Computed values

Formula, Space group, Case, Functional, Remark, Result
amorphous Al2O3 with 7.2 OH per nm², -, "(3-aminopropyl)triethoxysilane adsorbed, 1.11 nm² cell", transition-state theory on rev-vdW-DF2//r2SCAN+rVV10, not checked against measurements; crowded by its periodic images; one patch of a glass that a learned potential made; the slab has a lower form, Arrhenius activation energy for molecular desorption (250 °C) 1.94 eV; common logarithm of k_des in s⁻¹ for the molecularly adsorbed species leaving intact at 150 °C -1.9; common logarithm of k_des in s⁻¹ for the molecularly adsorbed species leaving intact at 250 °C 2.6; common logarithm of k_des in s⁻¹ for the molecularly adsorbed species leaving intact at 350 °C 5.6; common logarithm of k_des in s⁻¹ for the molecularly adsorbed species leaving intact at 450 °C 7.7
bulk ZrF4, C2/c, etch reaction ZrF4(s) + NH3(g) → ZrF3(NH2)(g) + HF(g), rev-vdW-DF2//r2SCAN+rVV10, only r2SCAN+rVV10 has a lab check's verdict, ΔE_rxn per atom removed (overall reaction) 3.11 eV